Computed values

DFT (PBE) run on GaB5As6 [Cm, #8] finished: formation energy = 0.06 eV/atom